{"formula": "wurtzite MgS", "xc": "DD-r2SCANH", "calculated E_gap [eV]": 5.60}
{"formula": "Ti2Al5", "sg": "C2/m", "xc": "DFT-HSE06", "calculated E_gap [eV]": 0.00}